Simulation summary

Formula  Symmetry  System  Method  Remark  Result
transition state for the gas-phase protolysis reaction MoCl4 + PH3 → Mo(PH2)Cl3 + HCl  -  along the triplet reaction path  ωB97X-D3(BJ)  -  incipient H–Cl bond distance 1.54 angstrom; MBO(H···Cl) for the bond being formed 0.48
near-interface Si dangling bond (Ge, O and Si back bonds) with extra Cl in HfO2/SiO2/Si0.5Ge0.5(001) (Si0.5Ge0.5 strained to Si)  -  0.4 Å into the Si0.5Ge0.5 from interface 4, lower (001) face of Si0.5Ge0.5 against SiO2  HISS  one site in one model; the site was built around H, so may be tight; a lower structure may be missing; not checked against measurements  defect passivation energy with a reservoir of Cl2 molecules and a mid-gap Fermi level in Si0.5Ge0.5 (negative for an exothermic reaction) -3.20 eV; reaction energy of passivation by HCl with 1/2 H2 released (negative if exothermic), E_F at mid-gap of Si0.5Ge0.5 -2.18 eV
clean CoSi2(111) surface with Si–Co–Si trilayer termination  -  surface Si atom (bonded to 3 Co and 2 Si, and to Br and Ti of the adsorbate; 0.1 Å below the adsorbate-free surface's top heavy atom) beside reacted TiBr4 (split into Br3Ti (on Co and Si) and Br (on Co and Si)), adsorbate coverage of 0.91 per nm²  r2SCAN+rVV10  other products may be lower  shortest Si-Co bond distance 2.22 angstrom; max. Si-Co bond distance 2.27 angstrom; shortest Si-Si bond distance 2.52 angstrom; longest Si–Si bond 2.54 angstrom; Si–Br bond length to the adsorbate 2.38 angstrom; Si–Ti bond length to the adsorbate 2.63 angstrom
(10-14)-oriented FeCl2 surface  -  reaction Fe* + 2 Cl* + 2 NH3(g) → Fe vacancy + FeCl2(NH3)2(g) at a top Fe atom (originally bonded to 5 Cl), 1.50 nm² surface cell  rev-vdW-DF2//r2SCAN+rVV10  not checked against measurements; includes a rearrangement of the surface; its electronic state is in doubt; the vacancy's form may be peculiar to r2SCAN+rVV10  overall reaction energy per removed atom -0.42 eV
α-cristobalite SiO2(101) with 4.9 single silanols per nm²  -  loss peak (mostly the O-H stretch of weakly hydrogen-bonded OH bonded to Si; the lower in wavenumber of 2 such) in the infrared difference spectrum (after less before, reacting groups only, field normal to the surface, 20 cm-1 line width) of the step O-HfI3* + H2O → O-HfI2(OH)* + HI (earlier: HfI4 binds at O-H and loses I as HI), 1.6 nm² cell  r2SCAN+rVV10  such values missed their lab check in r2SCAN+rVV10; the product may have lower forms  ω_harm 3712 1/cm
a free-standing (111) film of 6 cation layers cut from monoclinic (P21/c) HfO2  -  bare, doped with 2 La for Hf and 1 O vacancy per 49 Å² cell, dopants in the outermost cation layer  r2SCAN+rVV10  this method missed its lab check  dopant segregation energy (mid-film reference, negative when segregation is favored) -1.739 eV per La
first-order saddle point of the gas-phase ligand-exchange reaction W(CH3)6 + SiH3N(CH3)2 -> W(N(CH3)2)(CH3)5 + SiH3CH3  -  singlet reaction channel  ωB97X-D3(BJ)  -  W-C distance (breaking bond) 2.44 angstrom; W-C Mayer bond order (breaking bond) 0.50; Si-N distance (breaking bond) 1.91 angstrom; Si-N Mayer bond order (breaking bond) 0.68; incipient W–N bond distance 2.24 angstrom; MBO(W···N) for the bond being formed 0.49
regular O atom (as a self-trapping site) near the interface of amorphous Al2O3 on amorphous InGa3Zn2O8  -  1.9 Å from interface 2 in a-Al2O3, coordinated by 2 Al  HSE06  one site in one model  total spin magnetic moment (q = +2) 0.00 μ_B
clean (0001) surface of ruthenium  -  band of the bend of CH bonded to two C and Ru (mixed with the C-C stretch of CH bonded to two C and Ru; the 3rd highest in wavenumber of 7 such; one mode per cell) at the reacting site after the step C5H5* → C5H4* + H* (earlier: Cp is adsorbed alone), cell area 1.0 nm²  r2SCAN+rVV10  not checked against measurements; the product may have lower forms  IR intensity per cell from the dynamic dipole normal to the surface 0.1 km/mol
BaF2(111)  -  reaction Ba* + 2 F* + PMe3(g) → Ba vacancy + BaF2(PMe3)(g) at a top Ba atom (originally bonded to 7 F), 1.48 nm² cell  rev-vdW-DF2//r2SCAN+rVV10  not checked against measurements  overall reaction energy per removed atom 4.92 eV
α-Al2O3  R-3c, No. 167  calcium substitutional on aluminum complexed with a silicon substitutional on aluminum, charge -1, spin 1/2, about C1 symmetry, nucleus: Al with 6 O at 1.83 to 2.02 Å, 3.43 Å from the atom with the most spin  r2SCAN on HSE06 geometries  this charge is never the stable one  ²⁷Al C_Q 2.78 MHz; net unpaired spin inside the atomic Voronoi polyhedron 0.008 electrons
amorphous Hf2Si2O5N2  -  one Ar atom, at one cell's bottleneck, in a ring of 1 Hf, 5 Si, 4 N and 2 O atoms, centred 2.06 Å from the nearest atom of the undisturbed glass, closest contact Ar to O 2.43 Å  PBE0-D3(BJ) on r2SCAN+rVV10 geometries  not checked against measurements; a learned potential made the glass; the energy may include a settling of the glass  bottleneck energy of the easiest diffusion path through the glass, relative to the most stable site 2.60 eV
zinc-blende InP  -  rhenium substitutional on indium, spin magnetic moments of 1 and 0 μB in charge states +1 and 0, respectively  HSE06  such barriers missed their lab check, and real ones can be far lower  classical electron capture barrier at charge +1 from the configuration coordinate diagram 1.07 eV; Marcus barrier for electron capture in charge state +1 1.20 eV; Marcus hole-capture barrier, q = 0 0.54 eV
alpha-GaN  -  magnesium substitutional on gallium complexed with a tin substitutional on gallium, energetically preferred configuration in each charge state  r2SCAN  not checked against measurements  defect relaxation volume for q = 0 9.2 Å^3; strain derivative of the formation energy in charge state 0 under tensile biaxial strain in the (001) plane -198 meV/%; formation energy change per unit tensile strain under [100] uniaxial stress, defect charge 0 -67 meV/%
gas-phase formation of Sc(NH2)3 and HBr from Sc(NH2)2Br and NH3 by protonolysis  -  -  CCSD(T)//ωB97X-D3(BJ)  the same calculation in ωB97M-V missed its lab check on transition metals' reaction enthalpies  H(products) − H(reactants) at 298 K 124.6 kJ/mol
a-TiSi2O6  -  one CO molecule, at one cell's bottleneck, in a ring of 1 Ti, 7 Si and 8 O atoms, centred 1.7 Å from the nearest atom of the undisturbed glass, closest contact O to O 2.58 Å  r2SCAN+rVV10  not checked against measurements; a learned potential made the glass  energy barrier for permeation from the gas phase to the highest saddle point on the most favourable path through the glass 0.84 eV; bottleneck energy of the easiest diffusion path through the glass, relative to the most stable site 1.40 eV; permeation-barrier zero-point correction ΔE_ZPE 0.06 eV
β-Ga2O3  C2/m  Br on O's site, threefold (two octahedral Ga neighbors) O site, charge +1, no free-carrier scattering, 1e20 defects/cm³, axes b < c < a  HSE06 (partly with r2SCAN force constants) + T-matrix and Boltzmann transport  the same calculation in r2SCAN missed its lab check on dopants that give free carriers; the defect's scattering is probably a little low  lattice contribution to the thermal conductivity parallel to a at 300 K 10.5 W/(m·K); lattice contribution to the thermal conductivity along [010] at 300 K 15.9 W/(m·K); κ_lat normal to the ab plane at 300 K 14.2 W/(m·K)
substrate-free Hf0.5Zr0.5O2 film with a thickness of 16 cation layers, cut parallel to the (011) plane of the polar Pca21 crystal  -  polar axis along c, alternating Hf and Zr planes, clean surfaces  r2SCAN+rVV10  not checked against measurements; it may have no barrier to the lower form; only metastable  average bond length d_avg of O coordinated to 2 metal atoms at the surface with negative polarization charge 2.00 angstrom; average Bader charge of 2-fold cation-coordinated oxygen at the negatively polarized surface -1.25 e; average bond length d_avg of O coordinated to 3 metal atoms at the surface with negative polarization charge 2.12 angstrom; average Bader charge of 3-fold cation-coordinated oxygen at the negatively polarized surface -1.31 e
H_Si in TaSi2(10-12) (Si termination, depth 0.4 Å)  -  H off-centre in the vacancy, vacancy formation energy included  rev-vdW-DF2  this method missed its lab check on pure metals  E_sub(H_Si), references ½ H2 gas and solid Si 0.37 eV; seg. energy (ref. like site at depth 4.2 Å, negative favors this site) -2.00 eV
gaseous SiHMe(OEt)  -  name: ethoxohydrido(methyl)silicon  G0W0@ωB97X-D3(BJ)//ωB97X-D3(BJ)  not checked against measurements  binding energy of occupied level 7, counted from the highest, with levels of like energy grouped 13.5 eV; binding energy of occupied level 8, counted from the highest, with levels of like energy grouped 13.7 eV; binding energy of occupied level 9, counted from the highest, with levels of like energy grouped 14.2 eV; binding energy of occupied level 10, counted from the highest, with levels of like energy grouped 14.4 eV; binding energy of occupied level 11, counted from the highest, with levels of like energy grouped 14.6 eV; binding energy of occupied level 12, counted from the highest, with levels of like energy grouped 15.0 eV
amorphous In-Zn-O with In:Zn = 5:1  -  O atom (bonded to 2 In and 2 Zn; 2.97 Å from the defect) at interstitial H (charge -1; as H on metal; nearest metals Zn at 1.7 Å, In at 2.0 Å, Zn at 2.5 Å, Zn at 3.2 Å and In at 3.3 Å)  LAK on r2SCAN geometries  such values missed their lab check; a learned potential made the glass; usually not the lowest form at this charge  nuclear quadrupole coupling constant C_Q of ¹⁷O 1.00 MHz
(111) face of bare nickel  -  ordered monolayer of the carboxylic acid C13H26O2 (R-COOH → RCOO* + ½ H2, R = dodecyl), coverage 5.5 molecules nm⁻², 2 per surface cell  optB88-vdW on rev-vdW-DF2 geometries  not checked against measurements; noisy by about 0.05 eV  work function of the bare surface 5.39 eV
decomposition of surface-bound RhF6 to surface-bound RhF5 and F on Rh(111) with 9.9 coadsorbed Si atoms per nm²  -  surface cell area 1.01 nm²  rev-vdW-DF2  this method missed its lab check on clean surfaces' barriers; an adsorbed state may be short-lived; it may split as it lands; further bonds break past the saddle  E_TS − E_IS, with the adsorbed reactant as initial state 0.04 eV
the gas-phase ligand exchange Ti(CH3)2Cp2 + SiH2Cl2 → Ti(CH3)Cp2Cl + SiH2ClCH3  -  -  r2SCAN-D4//ωB97X-D3(BJ)  not checked against measurements; part of the path wasn't followed, so the barrier may be higher  enthalpy of the singlet transition state relative to the separated reactants at 298 K 50.1 kJ/mol
a free-standing (001) film of 6 cation layers cut from monoclinic (P21/c) Hf0.5Zr0.5O2  -  Hf and Zr in alternate planes, 2×1 cell, bare, doped with 1 Be for Hf and 1 O vacancy per 53 Å² cell, dopants in the outermost cation layer at the face with the lower vacuum level before doping  LDA on r2SCAN+rVV10 geometries  the same calculation in r2SCAN+rVV10 missed its lab check  Be segregation energy relative to the film center, negative when favorable -2.006 eV per Be
hydroxylated m-HfO2(-111) (2.3 terminal OH nm⁻², 2.3 bridging OH nm⁻²)  -  reaction Ni(CO)4 → Ni(CO)3* + CO (neutral ligand's displacement), 1.31 nm² surface cell  transition-state theory on ωB97M-V//r2SCAN+rVV10  not checked against measurements  log10 of the rate constant in s⁻¹ from the adsorbed state at 300 °C 2.6; log10 of the rate constant in s⁻¹ from the adsorbed state at 400 °C 4.2
solution-phase reaction S(O)2(OH)(OOH) + Si(GeH3)4 → H2SO4 + Si(GeH3)3(OGeH3) (solvent: water)  -  non-ionized species at 1 mol·L⁻¹ in pure water, solvent not modeled explicitly  LC-ωPBE-D3(BJ)/SMD//B3LYP-D4  checked against only a few measurements  Gibbs free energy of reaction at 25 °C -417.8 kJ/mol
4-atom titanium cluster supported on β-Si3N4(10-10) bearing 4.5 NH2 and 4.5 NH per square nanometre  -  adsorption only, no surface reaction  rev-vdW-DF2  the same calculation in r2SCAN+rVV10 missed its lab check; may include a change of the surface itself; rests on an intact structure that is metastable against reacting with the surface; the flat form isn't level  energy of the heaped or upright form relative to the flat-lying form -0.09 eV
MgO(111) covered with bridging OH at 13.1 per square nanometre  -  band of the O-H stretch of OH bonded to three Mg (2 modes per cell) at the reacting site after the step O-H* + Hf(NMe2)4 → O-Hf(NMe2)3* + HNMe2, cell area 0.9 nm²  rev-vdW-DF2  such values missed their lab check in r2SCAN+rVV10; the product may have lower forms  ω_harm (intensity-weighted mean) 3737 1/cm
La2O3(0001) (hexagonal phase, clean surface)  -  Mo atom (in F5Mo; bonded to 5 F, and to O of the surface) of reacted MoF6 (split into F5MoO (with O from the slab, on La) and F (on La)), adsorbate coverage of 0.83 per nm²  PBEsol ΔSCF on r2SCAN+rVV10 geometries  not checked against measurements; other products may be lower; a little less sure, as it converged slowly; less sure for a transition metal in a compound  Mo 3d5/2 BE shift from Mo with 6 bonded F neighbors in MoF6 vapor -5.40 eV
gaseous InCl(OtBu)  -  name: (tert-butoxo)chloroindium  G0W0@ωB97X-D3(BJ)//ωB97X-D3(BJ)  not checked against measurements  binding energy of occupied level 13, counted from the highest, with levels of like energy grouped 15.9 eV; binding energy of occupied level 14, counted from the highest, with levels of like energy grouped 18.3 eV; binding energy of occupied level 15, counted from the highest, with levels of like energy grouped 22.6 eV; binding energy of occupied level 16, counted from the highest, with levels of like energy grouped 23.7 eV; binding energy of occupied level 17, counted from the highest, with levels of like energy grouped 24.4 eV; binding energy of occupied level 18, counted from the highest, with levels of like energy grouped 25.1 eV
wurtzite-structure AlN containing 8.33 at.% calcium and 8.33 at.% hafnium relative to total cations  -  film orientation (0001), biaxial strain -2%, one Al40Ca4Hf4N48 SQS, switching path: uniform, via layered hexagonal  PBEsol  not checked against measurements  energy barrier to polarisation reversal, ΔE_b 470.3 meV per formula unit; E_reversed − E_initial (dopants fixed in place) 16.9 meV per formula unit; switched charge density along c divided by two (P_s) 132.6 μC/cm2